Calculated properties

[r²SCAN] Mo3Si (Pm-3n), Li on Si's site, rich limits set by the pure elements or spontaneous vacancies, ignoring other compounds (remark: not checked against measurements): solution energy (Mo-rich, Li from bulk Li) = 0.79 eV, solution energy (Si-rich, Li from bulk Li) = 2.11 eV
[r²SCAN] a-In-Zn-O (cation ratio In:Zn = 2:1), O atom (bonded to 3 In and 1 Zn; 2.54 Å from the defect) at interstitial H (charge -1; as H on metal; nearest metals Zn at 2.0 Å, In at 2.0 Å, Zn at 2.0 Å, Zn at 2.3 Å and Zn at 3.1 Å) (remark: such values missed their lab check; a learned potential made the glass; it may ionize in a larger cell; usually not the lowest form at this charge): quadrupole coupling C_Q of ¹⁷O = -2.77 MHz, field-gradient asymmetry η = 0.71
[r²SCAN+rVV10] O2 adsorbed on amorphous Ta2O5 with 4.7 OH per nm², coverage 0.79 per nm², intact (remark: one small patch, and a learned potential made the glass; the surface is metastable, as it has a lower form): deformation energy of the surface = 0.00 eV, deformation energy of the adsorbate = 0.00 eV, interaction energy of the deformed adsorbate and surface = -0.22 eV, nonlocal dispersion term of the adsorption energy = -0.14 eV, zero-point energy change on adsorption = 0.02 eV, highest harmonic wavenumber of the adsorbate = 1619 cm-1
[transition-state theory on r²SCAN+rVV10] hydroxylated α-Al2O3(0001), with 15.3 bridging OH per nm², reaction O-H* + TiCp(NMe2)3 → O-Ti(C5H5)(NMe2)2* + HNMe2 (first ligand exchange), 1.37 nm² cell (remark: this method missed its lab check on barriers; a lower path may exist): log10 of the rate constant of crossing the barrier in s⁻¹ (from the adsorbed state, 100 °C) = -6.7, log10 of the rate constant of crossing the barrier in s⁻¹ (from the adsorbed state, 200 °C) = -2.6, log10 of the rate constant of crossing the barrier in s⁻¹ (from the adsorbed state, 300 °C) = 0.0, log10 of the rate constant of crossing the barrier in s⁻¹ (from the adsorbed state, 400 °C) = 1.9
[HSE06] tetragonal rutile SnO2, Ge–vacancy pair moving on the Sn sublattice, path: the lowest for long-range travel, charge -4 (remark: depends on the cell's size; a rival form or path lies close; not checked against measurements): lowest principal value of the saddle's elastic dipole less the ground state's orientation average (positive if it expands the crystal) = 4.0 eV, middle principal value of the saddle's elastic dipole less the ground state's orientation average (positive if it expands the crystal) = 15.9 eV, highest principal value of the saddle's elastic dipole less the ground state's orientation average (positive if it expands the crystal) = 21.8 eV
[B3LYP-D4/C-PCM] the fourth transition state in the aqueous cleavage of the Si-N bond of Si(NH2)(OH)2-N(SiH3)2 (a cluster model of silicon nitride) by water (helped by NH3), 3 further explicit waters, etchant at 1 mol/L, associative path; at this point: Si-N breaks and H transfer: Si-N distance (bond to the leaving group) = 2.058 Å, magnitude of the imaginary frequency = 645 cm-1
[r²SCAN] amorphous In-Zn oxide (In:Zn = 1:5), Zn atom (with a share of the trapped electrons; neighbours O at 1.98, 2.06 and 2.09 Å; nearest metal Zn at 2.60 Å; 1.67 Å from the defect) at an O vacancy (charge 0; the missing O was bonded to 1 In and 3 Zn; nearest metals Zn at 1.7 Å, Zn at 1.7 Å, Zn at 1.7 Å, In at 2.5 Å and In at 3.4 Å) (remark: not checked against measurements; a learned potential made the glass; with the core hole its sign may differ): initial-state Zn 1s binding-energy shift (relative to its element's mean in the defect-free film) = 0.69 eV, initial-state Zn 1s binding-energy shift (relative to the same atom without the defect) = 0.97 eV
[ωB97M-V/SMD//B3LYP-D4] the aqueous oxidation of the Ga-As bond of Ga(OH)2(H2O)-AsH2 (a cluster model of GaAs) by H2O2, 2 further explicit waters, etchant at 1 mol/L, a second alternative to the lowest path found, multistep oxidation (remark: this method missed its lab check; probably too high, as this functional overestimates saddles with a long O-O bond; the metal has fewer neighbors than in many solids, so may react far more easily than its film; the metal may hold too few waters; ωB97M-V's barriers on metals are below measured ones): Gibbs energy barrier at 25 °C (largest rise from the reactants or any minimum reached first) = 118.5 kJ/mol
[PBEsol on HSE06 geometries] zinc-blende GaAs (F-43m), As_Ga–Sn_Ga pair, charge 0, spin 1/2, about Cs symmetry, nucleus: As with 4 Ga at 2.44 to 2.45 Å, 5.57 Å from the atom with the most spin, mean of 2 alike: quadrupole coupling eQVzz/h of ⁷⁵As = -10.9 MHz, net spin on the atom (in its Voronoi cell) = 0.013 electrons
[RPBE//rev-vdW-DF2] SiHCl3(ads) → SiHCl2(ads) + Cl(ads) on Si-terminated RhSi(011), MnP structure with axes b < a < c, at an Rh precoverage of 20.2 nm⁻², supercell area of 1.58 nm² (remark: not checked against measurements; an adsorbed state may be short-lived; it may split as it lands): reaction energy (each species adsorbed separately) = -2.36 eV
[r²SCAN with a full core hole] amorphous In-Zn oxide (In:Zn = 5:1), O atom (neighbours In at 2.09 Å (which has 5 O), In at 2.13 Å (5 O), In at 2.20 Å (6 O), In at 2.28 Å (5 O)), defect-free, quenched sample 2, 1 eV broadening, energy scale calibrated to ZnO's measured peak (remark: not checked against measurements; a learned potential made the glass): peak cross-section of the O K-edge absorption (1st of 2 peaks) = 1.09 Mb, peak cross-section of the O K-edge absorption (2nd of 2 peaks) = 0.91 Mb
[DD-r²SCAN] monoclinic HfO2 (P21/c), V_Hf–V_O pair, O site surrounded by 3 Hf atoms averaging 2.08 Å away, m_tot(q = -2) = 0 μB, m_tot(q = -3) = 1 μB, q = -3 not in its ground-state configuration (remark: from an extrapolated curve; such values missed their lab check): relaxation energy (charge -3, from the geometry of charge -2) = 1.42 eV, Huang Rhys factor (charge -3, from the geometry of charge -2) = 46
[r²SCAN] bixbyite In2O3 (Ia-3), N on O's site next to Ti on In's site, charge +3, C1 symmetry, local vibrational mode: the highest of 2 found about its light atoms, mainly a stretch of O-N (remark: its lab check passed, but had no case like this): harmonic wavenumber = 1068 cm-1, harmonic wavenumber (¹⁵N in place of ¹⁴N at the defect's N) = 1049 cm-1, harmonic wavenumber (¹⁸O in place of ¹⁶O at an O 1.36 Å from the defect's N) = 1040 cm-1
[r²SCAN on HSE06 geometries] ordered Hf0.5Zr0.5O2 (Pc), Mg_Hf–N_O pair, polar orthorhombic phase, Hf and Zr in alternate (001) planes, charge +2, spin 1/2, on the O site with 2 Hf and 1 Zr at a mean 2.11 Å, about C1 symmetry, nucleus: O with 1 N at 1.34 Å, 1 Mg at 2.09 Å, 1 Zr at 2.39 Å and 1 Hf at 2.89 Å, 1.34 Å from the atom with the most spin: quadrupole coupling eQVzz/h of ¹⁷O = -12.2 MHz, net spin on the atom (in its Voronoi cell) = 0.197 electrons
[HSE06] zircon-type ZrSiO4, La_Zr–Y_Zr pair, charge 0, spin 1, about C1 symmetry, nucleus: Y with 8 O at 2.20 to 2.62 Å, part of the defect, 6.04 Å from the atom with the most spin (remark: the defect's images may have set the spin's place; the isotropic part lacks core polarization): isotropic ⁸⁹Y hyperfine coupling a = 4.32 MHz, axial ⁸⁹Y hyperfine coupling b (A∥ = a + 2b) = -0.90 MHz
[r²SCAN] Ga2O3 in the amorphous state, Ga atom (bonded to 5 O; 2.65 Å from the defect) at an O vacancy with one H 2.4 Å away (charge -1; as H on metal; the missing O was bonded to 4 Ga; the metals nearest to the vacant site are Ga at 1.2 Å, Ga at 1.5 Å, Ga at 3.2 Å, Ga at 3.4 Å and Ga at 3.4 Å) (remark: such values missed their lab check; a learned potential made the glass; metals trap two of the electrons): quadrupole coupling C_Q of ⁷¹Ga = 22.9 MHz, field-gradient asymmetry η = 0.28